First-principles data

GGA-PBEsol gives ZrRhNiCu [Pmmm] a mean density of states in a window of roughly ±0.2 eV centred on E_F of 0.312 states/eV per atom and an average electron speed at the Fermi level of 2.912 10⁵ m/s.
LDA predicts that HfWN [P31m] has a mean density of states in a window of roughly ±0.2 eV centred on E_F of 0.303 states/eV per atom.
GGA-PBEsol predicts that Ba3CaAu [Pm-3m] has a mean density of states in a window of roughly ±0.2 eV centred on E_F of 0.821 states/eV per atom, a G_VRH of 9.27 GPa, an isotropic Young's modulus in the Voigt–Reuss–Hill (VRH) scheme of 23.75 GPa, a stiffness matrix element C11 of 34.10 GPa, a stiffness matrix element C12 of 10.07 GPa and a stiffness matrix element C44 of 7.79 GPa.
BEEF-vdW gives La2Zn2Sn [Immm] a mean density of states in a window of roughly ±0.2 eV centred on E_F of 1.138 states/eV per atom.
r2SCAN+SOC gives ZrVSn [I4/mmm] a mean density of states in a window of roughly ±0.2 eV centred on E_F of 0.580 states/eV per atom.
GGA-PBEsol predicts that V2SiMoC4 [P3m1] has a mean density of states in a window of roughly ±0.2 eV centred on E_F of 0.525 states/eV per atom.
LDA predicts that SnGe7C2 [I-4m2] (+1% biaxial strain in the (100) plane) (remark: doubtful) has a mean density of states in a window of roughly ±0.2 eV centred on E_F of 0.172 states/eV per atom.
MS1 gives TaWMo3 [I4mm] a mean density of states in a window of roughly ±0.2 eV centred on E_F of 0.377 states/eV per atom.
WC predicts that ordered Sr0.5Ca0.5N2 [C2] (+1% uniaxial strain along [010]) has a mean density of states in a window of roughly ±0.2 eV centred on E_F of 0.442 states/eV per atom, a ΔE vs. the undeformed cell of 0.248 meV/atom and an axial stress under uniaxial loading (tensile positive) of 0.508 GPa.
AM05 gives ordered In0.5Al1.5NAs [P3m1] (-1% biaxial strain in the (11-20) plane) a mean density of states in a window of roughly ±0.2 eV centred on E_F of 0.076 states/eV per atom.
r2SCAN+SOC predicts that NiAl2 [Cmcm] has a mean density of states in a window of roughly ±0.2 eV centred on E_F of 0.384 states/eV per atom.
GGA-PBEsol gives HfNb5Pd2 [Immm] a mean density of states in a window of roughly ±0.2 eV centred on E_F of 1.015 states/eV per atom.